Within r²SCAN, the (10-11) facet of Mo3S3Br (R-3) is found to have a vacuum work function of 5.19 eV.
The (10-12) surface of ThAgZn (P63/mmc) was studied in r²SCAN, where its vacuum work function equals 3.51 eV.
Within r²SCAN, the (111) facet of niobium copper aluminum silicide (NbCuAlSi) (Pmmm) is found to have a vacuum work function of 4.62 eV.
Within r²SCAN, the (01-11) facet of palladium rhodium telluride (PdRhTe2) (P-3m1) is found to have a vacuum work function of 4.76 eV.
The (10-17) facet of calcium tin arsenide (CaSnAs2) (R-3m) was studied in r2SCAN+rVV10, where its vacuum work function equals 4.44 eV.
Within r²SCAN, the (102) facet of Fe3NiAl4 intermetallic (Pmma) is found to have a vacuum work function of 4.09 eV.
The (0001) facet of lithium hafnium zirconium sulfide (LiHf2ZrS6) (P-31m) was studied in r²SCAN, where its vacuum work function equals 3.60 eV.
The (101) facet of LiPt2Al intermetallic (P4/mmm) was studied in r²SCAN, where its vacuum work function equals 4.26 eV.
The (0001) facet of SnSbSe2S2 (P-3m1) was studied in r2SCAN+rVV10, where its vacuum work function equals 6.22 eV.
The (102) facet of Ti2ReBe intermetallic (P4/mmm) was studied in r²SCAN, where its vacuum work function equals 4.53 eV.
Within GGA-PBEsol, the (01-18) facet of yttrium tantalum carbide (YTa3C4) (R-3m) is found to have a vacuum work function of 3.46 eV.
Within GGA-PBEsol, the (20-1) surface of LuZrCo2Si2 (P21/m) (no spin) is found to have a vacuum work function of 3.82 eV.
The (210) facet of ScIr2Al intermetallic (Fm-3m) was studied in r²SCAN, where its vacuum work function equals 3.96 eV.
The (001) facet of KIr4Al3Sn intermetallic (P4/nmm) was studied in r2SCAN+rVV10, where its vacuum work function equals 2.03 eV.
Within r²SCAN, the (100) surface of MgPtSi (Pnma) is found to have a vacuum work function of 3.34 eV.
Within r2SCAN+U+rVV10, the (310) facet of copper oxide (Cu2O3) (Fdd2) is found to have a vacuum work function of 6.70 eV.